Calculated properties

According to HSE, Ba2TaSnO6 (#123) (+1.5% strain along [110], no Poisson relaxation) has an electronic DOS in a window of about ±0.2 eV centered on the Fermi energy of 0.076 states/eV per atom, an energy difference ΔE with respect to the unstrained lattice of 2.682 meV/atom and a longitudinal stress in uniaxial tension (+) or compression (−) of 3.890 GPa.

According to BLYP, CaZn (#221) has an electronic DOS in a window of about ±0.2 eV centered on the Fermi energy of 0.678 states/eV per atom, a mean Fermi velocity ⟨vF⟩ of 6.163 10⁵ m/s, a direction-averaged ωp of 5.787 eV and an orientation-averaged ρλ product of 11.08 10⁻¹⁶ Ω m².

At the r2SCAN+SOC level, LaGaAsF (#129) shows an electronic DOS in a window of about ±0.2 eV centered on the Fermi energy of 0.428 states/eV per atom.

At the r²SCAN level, YSc2InN (#123) (under uniaxial strain of +1.5% in the [110] direction) shows an electronic DOS in a window of about ±0.2 eV centered on the Fermi energy of 0.477 states/eV per atom, an energy difference ΔE with respect to the unstrained lattice of 2.870 meV/atom and a longitudinal stress in uniaxial tension (+) or compression (−) of 3.140 GPa.